Calculated properties

Q: What does DFT (r2SCAN) give for SrCo$_4$Ge$_6$ (space group I$\bar{4}$2m)?
A: The electronic density of states near the Fermi level (within about 0.4 eV) is 0.393 states/eV per atom.

Task: estimate the SOGGA result for Sn-site As in Pd$_2$CuSn (space group P4/mmm) (on 1 of 8 sublattice sites).
Answer: electronic density of states near the Fermi level (within about 0.4 eV) 0.509 states/eV per atom

Q: What does hybrid DFT (HSE06) give for Sb-site Bi in Hf$_2$Sb (space group I4/mmm) (on 1 of 16 sublattice sites)?
A: The electronic density of states near the Fermi level (within about 0.4 eV) is 0.560 states/eV per atom.

Task: estimate the HISS result for Y$_2$CuGeBi (space group P6$_3$/mmc).
Answer: electronic density of states near the Fermi level (within about 0.4 eV) 0.163 states/eV per atom

Task: estimate the DFT (r2SCAN) result for a neutral La interstitial in LaMn$_4$Al$_8$ (space group I4/mmm) (periodic cell with 26 atoms) (remark: not the ground state; doubtful).
Answer: electronic density of states near the Fermi level (within about 0.4 eV) 0.506 states/eV per atom, spin polarization P close to the Fermi level -26.16 %, total magnetization of the cell 21.96 μ_B and maximum local spin moment 3.253 μ_B

Task: estimate the r2SCAN+D3(BJ) result for Zr-site Ti in ScZrGa$_4$ (space group F$\bar{4}$3m) (on 1 of 4 sublattice sites).
Answer: electronic density of states near the Fermi level (within about 0.4 eV) 0.393 states/eV per atom

Q: What does GAM give for a neutral Te vacancy (site 1 of 4) in ordered SnS$_{0.75}$Se$_{0.25}$Te (space group P3m1) (periodic cell with 36 atoms) (remark: doubtful: the cells may differ in a second way, such as a distortion that only some of them made, so their differences needn't come from the stated change)?
A: The electronic density of states near the Fermi level (within about 0.4 eV) is 0.247 states/eV per atom.

Task: estimate the r2SCAN+SOC result for Sc4SnBiN2 (space group P-6m2).
Answer: electronic density of states near the Fermi level (within about 0.4 eV) 0.437 states/eV per atom